Within ωB97M-V/SMD//B3LYP-D4, the aqueous cleavage of the Si-O bond of SiH2(SiH3)-OH (a cluster model of silicon) by F⁻ (associative pathway, 3 additional explicit waters, etchant concentration 1 mol/L) (remark: this method missed its lab check; rough, as its top isn't a saddle) is found to have a base-10 logarithm of the per-bond Eyring rate in s⁻¹ at 25 °C and an etchant concentration of 1 mol L⁻¹ of -2.7 and a log_10 of the per-bond second-order Eyring rate constant (M⁻¹ s⁻¹) at 25 °C in the dilute limit of -2.7. Within PBE0-D3(BJ)/SMD//B3LYP-D4, the Sn-O cleavage reaction in the wet etch of Sn silicate by aqueous OH⁻ (model cluster SnF3-OSi(OH)3) (explicit solvation by 3 extra waters, 1 molar etchant, hydrolytic mechanism) (remark: this method missed its lab check; the change with temperature is unreliable; the metal has fewer neighbors than in many solids, so may react far more easily than its film; the metal may hold too few waters; ωB97M-V's barriers on metals are below measured ones; forms with a further bridge, which can be much lower, were left out) is found to have a base-10 logarithm of the per-bond Eyring rate in s⁻¹ at 80 °C and an etchant concentration of 1 mol L⁻¹ of 5.9. Within LC-ωPBE-D3(BJ)/SMD//B3LYP-D4, the aqueous cleavage of the Ge-F bond of Ge(OH)3-F by F⁻ (associative pathway, 3 additional explicit waters, etchant concentration 1 mol/L) (remark: this method missed its lab check; the change with temperature is unreliable) is found to have a base-10 logarithm of the per-bond Eyring rate in s⁻¹ at 80 °C and an etchant concentration of 1 mol L⁻¹ of 6.9. Within PBE0-D3(BJ)/SMD//B3LYP-D4, the aqueous cleavage of the In-P bond of In(OH)2(H2O)-PH2 (a cluster model of InP) by OH⁻ (no further explicit waters, etchant at 1 mol/L, hydrolysis) (remark: this method missed its lab check; the change with temperature is unreliable; the metal has fewer neighbors than in many solids, so may react far more easily than its film; the metal may hold too few waters; with so few waters the barrier may be far off; ωB97M-V's barriers on metals are below measured ones) is found to have a base-10 logarithm of the per-bond Eyring rate in s⁻¹ at 80 °C and an etchant concentration of 1 mol L⁻¹ of -2.6. Si–O scission (cluster: Si(CH3)2(OH)-OSi(OH)3, model for: low-k SiCOH, etchant: aq. F⁻) (associative pathway, 3 additional explicit waters, etchant concentration 1 mol/L) was studied in ωB97M-V/C-PCM//B3LYP-D4 (remark: this method missed its lab check; the change with temperature is unreliable), where its base-10 logarithm of the per-bond Eyring rate in s⁻¹ at 80 °C and an etchant concentration of 1 mol L⁻¹ equals 1.0. the aqueous cleavage of the Ge-O bond of Ge(GeH3)3-OGeH3 (a cluster model of germanium's native oxide) by F⁻ (associative pathway, 3 additional explicit waters, etchant concentration 1 mol/L) was studied in r²SCAN-D4/SMD//B3LYP-D4 (remark: this method missed its lab check; the change with temperature is unreliable; rough, as its top isn't a saddle), where its base-10 logarithm of the per-bond Eyring rate in s⁻¹ at 80 °C and an etchant concentration of 1 mol L⁻¹ equals -0.3. the Ge(OH)2F-SiH3 + CH3C(O)OOH reaction in water (Ge-Si bond oxidation, cluster model of SiGe) (stepwise oxidative pathway, 1 M etchant, 3 added explicit waters) was studied in LC-ωPBE-D3(BJ)/SMD//B3LYP-D4 (remark: this method missed its lab check; ωB97M-V's barriers for Ge and SiGe are far above those from measured etch rates), where its base-10 logarithm of the per-bond Eyring rate in s⁻¹ at 25 °C and an etchant concentration of 1 mol L⁻¹ equals -0.7. Within r²SCAN-D4/SMD//B3LYP-D4, aqueous-phase scission of the silicon–oxygen bond in Si(OH)2F-OSi(OH)3 (a molecular model for SiO2) by the HF2⁻ ion (associative pathway, 6 additional explicit waters, etchant concentration 1 mol/L) (remark: this method missed its lab check; the change with temperature is unreliable) is found to have a base-10 logarithm of the per-bond Eyring rate in s⁻¹ at 80 °C and an etchant concentration of 1 mol L⁻¹ of 6.5. Si-Si bond cleavage in SiH(SiH3)2-SiH3 (a cluster model of silicon) by OH⁻ in aqueous solution (associative pathway, 3 additional explicit waters, etchant concentration 1 mol/L) was studied in PBE0-D3(BJ)/SMD//B3LYP-D4 (remark: this method missed its lab check; the change with temperature is unreliable), where its base-10 logarithm of the per-bond Eyring rate in s⁻¹ at 80 °C and an etchant concentration of 1 mol L⁻¹ equals 2.4. Within r²SCAN-D4/SMD//B3LYP-D4, the aqueous In(OH)2(H2O)-AsH2 + H2SO4 reaction (In–As cleavage, InAs cluster model) (with 3 extra waters treated explicitly, 1 mol L⁻¹ preassembled etchant, metal first coordinates the incoming group) (remark: this method missed its lab check; the change with temperature is unreliable; the metal has fewer neighbors than in many solids, so may react far more easily than its film; the metal may hold too few waters; ωB97M-V's barriers on metals are below measured ones) is found to have a base-10 logarithm of the per-bond Eyring rate in s⁻¹ at 80 °C and a pre-associated etchant concentration of 1 mol L⁻¹ of 0.6 and a base-10 logarithm of the per-bond Eyring rate in s⁻¹ at 160 °C and a pre-associated etchant concentration of 1 mol L⁻¹ of 2.8. Within r²SCAN-D4/SMD//B3LYP-D4, the aqueous cleavage of the Si-O bond of Si(CH3)2-O in the ring Si(CH3)2O(SiH2O)3 (a cluster model of a low-k organosilicate) by OH⁻ (associative pathway, 3 additional explicit waters, etchant concentration 1 mol/L) (remark: this method missed its lab check; the change with temperature is unreliable) is found to have a base-10 logarithm of the per-bond Eyring rate in s⁻¹ at 80 °C and an etchant concentration of 1 mol L⁻¹ of 1.5. the aqueous cleavage of the In-O bond of In(OH)2(H2O)-OGa(OH)2(H2O) (a cluster model of an oxide of In, Ga, Zn or Sn, such as IGZO or ITO) by H2O2 (keeping its O-O bond) (3 additional explicit waters, etchant concentration 1 mol/L, via initial coordination of the entering group to the metal) was studied in r²SCAN-D4/SMD//B3LYP-D4 (remark: this method missed its lab check; the change with temperature is unreliable; the metal has fewer neighbors than in many solids, so may react far more easily than its film; the metal may hold too few waters; ωB97M-V's barriers on metals are below measured ones; forms with a further bridge, which can be much lower, were left out), where its base-10 logarithm of the per-bond Eyring rate in s⁻¹ at 80 °C and an etchant concentration of 1 mol L⁻¹ equals 7.4. the cleavage of the Ta-N bond by aqueous F⁻ in the TaO(OH)2-NHTaO(OH)2 cluster model of an oxidized Ta nitride surface (3 additional explicit waters, etchant concentration 1 mol/L, via initial coordination of the entering group to the metal) was studied in r²SCAN-D4/SMD//B3LYP-D4 (remark: this method missed its lab check; the change with temperature is unreliable; the metal has fewer neighbors than in many solids, so may react far more easily than its film; the metal may hold too few waters; ωB97M-V's barriers on metals are below measured ones; forms with a further bridge, which can be much lower, were left out), where its base-10 logarithm of the per-bond Eyring rate in s⁻¹ at 80 °C and an etchant concentration of 1 mol L⁻¹ equals 7.6. the aqueous cleavage of the Si-O bond of SiF3-OSi(OH)3 (a cluster model of SiO2) by HF (4 further explicit waters, etchant at 1 mol/L, associative path) was studied in PBE0-D3(BJ)/SMD//B3LYP-D4 (remark: this method missed its lab check; the change with temperature is unreliable), where its base-10 logarithm of the per-bond Eyring rate in s⁻¹ at 80 °C and an etchant concentration of 1 mol L⁻¹ equals 7.6. Within PBE0-D3(BJ)/SMD//B3LYP-D4, the aqueous YF2(H2O)-OY(OH)2(H2O) + HF + H3O⁺ reaction (Y–O cleavage, Y2O3 cluster model) (with 3 extra waters treated explicitly, 1 mol L⁻¹ preassembled etchant, metal first coordinates the incoming group) (remark: this method missed its lab check; the change with temperature is unreliable; the metal has fewer neighbors than in many solids, so may react far more easily than its film; the metal may hold too few waters; ωB97M-V's barriers on metals are below measured ones; forms with a further bridge, which can be much lower, were left out) is found to have a base-10 logarithm of the per-bond Eyring rate in s⁻¹ at 80 °C and a pre-associated etchant concentration of 1 mol L⁻¹ of 7.1. Within LC-ωPBE-D3(BJ)/SMD//B3LYP-D4, the aqueous cleavage of the Si-O bond of Si(OH)3-OSO2OH (a cluster model of SiO2 in sulfuric acid) by water (helped by NH3) (3 further explicit waters, etchant at 1 mol/L, associative path) (remark: this method missed its lab check; the change with temperature is unreliable) is found to have a base-10 logarithm of the per-bond Eyring rate in s⁻¹ at 80 °C and an etchant concentration of 1 mol L⁻¹ of 7.9. Within r²SCAN-D4/SMD//B3LYP-D4, the aqueous cleavage of the In-P bond of In(OH)2(H2O)-PH2 (a cluster model of InP) by HBr (3 further explicit waters, etchant at 1 mol/L, its parts already together, a path on which the metal first binds the new group) (remark: this method missed its lab check; the change with temperature is unreliable; the metal has fewer neighbors than in many solids, so may react far more easily than its film; the metal may hold too few waters; ωB97M-V's barriers on metals are below measured ones) is found to have a base-10 logarithm of the per-bond Eyring rate in s⁻¹ at 80 °C and a pre-associated etchant concentration of 1 mol L⁻¹ of 1.3. Within ωB97M-V/C-PCM//B3LYP-D4, the aqueous cleavage of the Si-O bond of SiF3-OSiH3 (a cluster model of SiO2) by NH3 (3 further explicit waters, etchant at 1 mol/L, associative path) (remark: this method missed its lab check; the change with temperature is unreliable; another of the molecules may react from a side branch more easily) is found to have a base-10 logarithm of the per-bond Eyring rate in s⁻¹ at 80 °C and an etchant concentration of 1 mol L⁻¹ of 5.9. Within ωB97M-V/C-PCM//B3LYP-D4, the aqueous cleavage of the Ta-O bond of TaO(OH)2-OTaO(OH)2 (a cluster model of Ta2O5) by F⁻ (no further explicit waters, etchant at 1 mol/L, a path on which the metal first binds the new group) (remark: this method missed its lab check; the change with temperature is unreliable; the metal has fewer neighbors than in many solids, so may react far more easily than its film; the metal may hold too few waters; with so few waters the barrier may be far off; ωB97M-V's barriers on metals are below measured ones; forms with a further bridge, which can be much lower, were left out) is found to have a base-10 logarithm of the per-bond Eyring rate in s⁻¹ at 80 °C and an etchant concentration of 1 mol L⁻¹ of -2.7. Within PBE0-D3(BJ)/SMD//B3LYP-D4, Si–Si bond breaking by F⁻ attack on SiH2F-SiH3 in water (cluster model for Si) (associative pathway, 3 additional explicit waters, etchant concentration 1 mol/L) (remark: this method missed its lab check; the change with temperature is unreliable; rough, as its top isn't a saddle) is found to have a base-10 logarithm of the per-bond Eyring rate in s⁻¹ at 80 °C and an etchant concentration of 1 mol L⁻¹ of 1.6. Ge–O scission of Ge(OH)F2–OSiH3 (cluster model of SiGe oxide) by H2O2 in aqueous solution, O–O bond conserved (associative pathway, 3 additional explicit waters, etchant concentration 1 mol/L) was studied in ωB97M-V/C-PCM//B3LYP-D4 (remark: this method missed its lab check; the change with temperature is unreliable; another of the molecules may react from a side branch more easily), where its base-10 logarithm of the per-bond Eyring rate in s⁻¹ at 80 °C and an etchant concentration of 1 mol L⁻¹ equals 6.5. Within r²SCAN-D4/SMD//B3LYP-D4, the aqueous cleavage of the Ge-Ge bond of Ge(OGeH3)(GeH3)2-GeH3 (a cluster model of germanium under its native oxide) by F⁻ (direct mechanism with no adduct intermediate, 3 additional explicit waters, etchant concentration 1 mol/L) (remark: this method missed its lab check; the change with temperature is unreliable; ωB97M-V's barriers for Ge and SiGe are far above those from measured etch rates) is found to have a base-10 logarithm of the per-bond Eyring rate in s⁻¹ at 80 °C and an etchant concentration of 1 mol L⁻¹ of -6.9. Within DLPNO-CCSD(T)/CBS//B3LYP-D4 plus ωB97M-V/SMD solvation, aqueous-phase scission of the aluminum–phosphorus bond in AlCl2(H2O)-PH2 (a molecular model for AlP) by the OH⁻ ion (explicit solvation by 3 extra waters, 1 molar etchant, hydrolytic mechanism) (remark: this method missed its lab check; the change with temperature is unreliable; a lower path may exist; the metal has fewer neighbors than in many solids, so may react far more easily than its film; the metal may hold too few waters; ωB97M-V's barriers on metals are below measured ones) is found to have a base-10 logarithm of the per-bond Eyring rate in s⁻¹ at 80 °C and an etchant concentration of 1 mol L⁻¹ of 5.1. Within PBE0-D3(BJ)/SMD//B3LYP-D4, HF2⁻ attack in water that cleaves the Ge–O bond of Ge(OH)3-OSiH3 (a molecular model of SiGe oxide) (associative pathway, 6 additional explicit waters, etchant concentration 1 mol/L) (remark: this method missed its lab check; the change with temperature is unreliable) is found to have a base-10 logarithm of the per-bond Eyring rate in s⁻¹ at 80 °C and an etchant concentration of 1 mol L⁻¹ of 5.2.